First-principles data

clean amorphous InGaZnO4 surface, one impact of a neutral 5 eV H atom, incident along the normal, aimed at a point 0.1 Å from the highest In atom, on a line that passes 1.69 Å from O at the top and 0.10 Å from In 1.2 Å below the top, slab at 0 K, depths below the host's highest atom, negative above it; r2SCAN molecular dynamics (remark: one trajectory, not a mean; a learned potential made the glass); kinetic energy of the projectile (at 0.3 fs) 5.04 eV; kinetic energy of the projectile (at 2.3 fs) 5.08 eV; kinetic energy of the projectile (at 4.3 fs) 5.12 eV; kinetic energy of the projectile (at 6.4 fs) 4.43 eV; kinetic energy of the projectile (at 8.6 fs) 0.04 eV; kinetic energy of the projectile (at 10.2 fs) 3.16 eV
pristine TiN(100), one impact of a neutral 50 eV Ar atom, incident at 75° from the normal, on a line that passes 1.63 Å from N at the top and 1.45 Å from Ti 0.2 Å below the top, slab at 0 K, depths below the host's highest atom, negative above it; r2SCAN molecular dynamics (remark: one trajectory, not a mean); kinetic energy of the projectile (at 26 fs) 49.78 eV; kinetic energy of the projectile (at 30.2 fs) 49.72 eV; kinetic energy of the projectile (at 59.7 fs) 45.66 eV; kinetic energy of the projectile (at 60.5 fs) 45.38 eV; kinetic energy of the projectile (at 86.1 fs) 44.54 eV; kinetic energy of the projectile (at 121.4 fs) 45.51 eV
(100) face of Si0.5Ge0.5 with a dimer reconstruction of 2×1 periodicity and one chemisorbed chlorine per dimer atom, one impact of a neutral 50 eV Ar atom, incident along the normal, aimed at a point 0.1 Å from the highest Si atom, on a line that passes 0.64 Å from Cl 1.9 Å above the top and 0.10 Å from Si at the top, slab at 0 K, depths below the host's highest atom, negative above it; r2SCAN molecular dynamics (remark: one trajectory, not a mean); kinetic energy of the projectile (at 34.1 fs) 12.19 eV; kinetic energy of the projectile (at 58.4 fs) 2.66 eV; kinetic energy of the projectile (at 92.4 fs) 2.32 eV; kinetic energy of the projectile (at 174.7 fs) 1.43 eV; kinetic energy of the projectile (at 221.2 fs) 1.42 eV
GaN(0001) with an Cl to top-Ga ratio of 3:4, one impact of a neutral 25 eV Ar atom, incident along the normal, aimed at a point 0.1 Å from the middle of the widest gap between the top atoms, on a line that passes 0.89 Å from Ga 0.1 Å below the top and 0.96 Å from N 0.7 Å below the top, slab at 0 K, depths below the host's highest atom, negative above it; r2SCAN molecular dynamics (remark: one trajectory, not a mean); kinetic energy of the projectile (at 40.8 fs) 7.02 eV; kinetic energy of the projectile (at 42.7 fs) 5.57 eV; kinetic energy of the projectile (at 77.6 fs) 2.87 eV; kinetic energy of the projectile (at 116.9 fs) 2.34 eV; kinetic energy of the projectile (at 155.8 fs) 2.51 eV; kinetic energy of the projectile (at 195.1 fs) 2.56 eV